Calculated properties

an isolated system of one neutral hafnium atom and one neutral osmium atom (lowest unrestricted SCF solution located) was studied in scalar-relativistic r²SCAN, where its expectation value of S² (1 Å apart) equals 0.41, its expectation value of S² (1.1 Å apart) equals 0.39, its expectation value of S² (1.2 Å apart) equals 0.42, its expectation value of S² (1.3 Å apart) equals 0.44, its expectation value of S² (1.4 Å apart) equals 0.40 and its expectation value of S² (1.5 Å apart) equals 0.30. Within scalar-relativistic r²SCAN, an isolated system of one neutral nickel atom and one neutral lutetium atom (lowest unrestricted SCF solution located) is found to have an expectation value of S² (0.7 Å apart) of 3.75, an expectation value of S² (0.8 Å apart) of 3.76, an expectation value of S² (0.9 Å apart) of 0.79, an expectation value of S² (1 Å apart) of 0.80, an expectation value of S² (1.1 Å apart) of 0.82 and an expectation value of S² (1.2 Å apart) of 0.85. Within scalar-relativistic r²SCAN, an isolated system of one neutral potassium atom and one neutral cobalt atom (lowest unrestricted SCF solution located) is found to have an expectation value of S² (0.5 Å apart) of 2.01, an expectation value of S² (0.6 Å apart) of 0.00, an expectation value of S² (0.7 Å apart) of 0.00, an expectation value of S² (0.8 Å apart) of 0.00, an expectation value of S² (0.9 Å apart) of 0.00 and an expectation value of S² (1 Å apart) of 0.00. Within scalar-relativistic r²SCAN, an isolated system of one neutral silver atom and one neutral cadmium atom (lowest unrestricted SCF solution located) is found to have an expectation value of S² (0.35 Å apart) of 8.78, an expectation value of S² (0.4 Å apart) of 3.76, an expectation value of S² (0.45 Å apart) of 3.76, an expectation value of S² (0.5 Å apart) of 15.76, an expectation value of S² (0.6 Å apart) of 0.76 and an expectation value of S² (0.7 Å apart) of 0.76. an isolated system of one neutral copper atom and one neutral tungsten atom (lowest unrestricted SCF solution located) was studied in scalar-relativistic r²SCAN, where its expectation value of S² (0.35 Å apart) equals 0.81, its expectation value of S² (0.4 Å apart) equals 0.76, its expectation value of S² (0.45 Å apart) equals 0.76, its expectation value of S² (0.5 Å apart) equals 3.76, its expectation value of S² (0.6 Å apart) equals 3.76 and its expectation value of S² (0.7 Å apart) equals 3.77. an isolated system of one neutral boron atom and one neutral potassium atom (lowest unrestricted SCF solution located) was studied in scalar-relativistic r²SCAN, where its expectation value of S² (0.7 Å apart) equals 2.01, its expectation value of S² (0.8 Å apart) equals 2.01, its expectation value of S² (0.9 Å apart) equals 2.01, its expectation value of S² (1 Å apart) equals 2.02, its expectation value of S² (1.1 Å apart) equals 2.02 and its expectation value of S² (1.2 Å apart) equals 2.02. an isolated system of one neutral aluminum atom and one neutral chromium atom (lowest unrestricted SCF solution located) was studied in scalar-relativistic r²SCAN, where its expectation value of S² (0.15 Å apart) equals 0.76, its expectation value of S² (0.2 Å apart) equals 0.82, its expectation value of S² (0.25 Å apart) equals 0.77, its expectation value of S² (0.3 Å apart) equals 1.02, its expectation value of S² (0.35 Å apart) equals 0.76 and its expectation value of S² (0.4 Å apart) equals 0.76. Within scalar-relativistic r²SCAN, an isolated pair of neutral Sc and Sr atoms (lowest electronic state found, spin-unrestricted) is found to have an expectation value of S² (2 Å apart) of 3.79, an expectation value of S² (2.2 Å apart) of 3.78, an expectation value of S² (2.4 Å apart) of 3.84, an expectation value of S² (2.6 Å apart) of 1.89, an expectation value of S² (2.8 Å apart) of 1.92 and an expectation value of S² (3 Å apart) of 1.94. Within scalar-relativistic r²SCAN, an isolated system of one neutral sodium atom and one neutral technetium atom (lowest unrestricted SCF solution located) is found to have an expectation value of S² (0.2 Å apart) of 6.00, an expectation value of S² (0.25 Å apart) of 0.00, an expectation value of S² (0.3 Å apart) of 0.00, an expectation value of S² (0.35 Å apart) of 0.00, an expectation value of S² (0.4 Å apart) of 0.00 and an expectation value of S² (0.45 Å apart) of 2.01. Within scalar-relativistic r²SCAN, an isolated system of one neutral scandium atom and one neutral niobium atom (lowest unrestricted SCF solution located) is found to have an expectation value of S² (0.6 Å apart) of 0.00, an expectation value of S² (0.7 Å apart) of 0.00, an expectation value of S² (0.8 Å apart) of 0.00, an expectation value of S² (0.9 Å apart) of 0.00, an expectation value of S² (1 Å apart) of 2.01 and an expectation value of S² (1.1 Å apart) of 2.00. an isolated pair of neutral Rh and Ir atoms (lowest electronic state found, spin-unrestricted) was studied in scalar-relativistic r²SCAN, where its expectation value of S² (1.5 Å apart) equals 2.01, its expectation value of S² (1.6 Å apart) equals 2.01, its expectation value of S² (1.8 Å apart) equals 2.13, its expectation value of S² (2 Å apart) equals 6.04 and its expectation value of S² (2.2 Å apart) equals 6.05. Within scalar-relativistic r²SCAN, an isolated system of one neutral sodium atom and one neutral cesium atom (lowest unrestricted SCF solution located) is found to have an expectation value of S² (0.6 Å apart) of 2.01, an expectation value of S² (0.7 Å apart) of 0.00, an expectation value of S² (0.8 Å apart) of 0.00, an expectation value of S² (0.9 Å apart) of 0.00, an expectation value of S² (1 Å apart) of 0.00 and an expectation value of S² (1.1 Å apart) of 0.00. Within scalar-relativistic r²SCAN, an isolated system of one neutral rhenium atom and one neutral mercury atom (lowest unrestricted SCF solution located) is found to have an expectation value of S² (1.6 Å apart) of 3.77, an expectation value of S² (1.8 Å apart) of 3.95, an expectation value of S² (2 Å apart) of 8.86, an expectation value of S² (2.2 Å apart) of 8.79, an expectation value of S² (2.4 Å apart) of 8.79 and an expectation value of S² (2.6 Å apart) of 8.79. an isolated system of one neutral chromium atom and one neutral niobium atom (lowest unrestricted SCF solution located) was studied in scalar-relativistic r²SCAN, where its expectation value of S² (2 Å apart) equals 2.73. Within scalar-relativistic r²SCAN, an isolated system of one neutral chromium atom and one neutral lanthanum atom (lowest unrestricted SCF solution located) is found to have an expectation value of S² (0.3 Å apart) of 0.75, an expectation value of S² (0.35 Å apart) of 0.75, an expectation value of S² (0.4 Å apart) of 1.76, an expectation value of S² (0.45 Å apart) of 0.75, an expectation value of S² (0.5 Å apart) of 0.77 and an expectation value of S² (0.6 Å apart) of 0.76. Within scalar-relativistic r²SCAN, an isolated system of one neutral rubidium atom and one neutral molybdenum atom (lowest unrestricted SCF solution located) is found to have an expectation value of S² (0.3 Å apart) of 0.75, an expectation value of S² (0.4 Å apart) of 0.75, an expectation value of S² (0.45 Å apart) of 0.76, an expectation value of S² (0.5 Å apart) of 0.76, an expectation value of S² (0.6 Å apart) of 0.76 and an expectation value of S² (0.7 Å apart) of 0.76.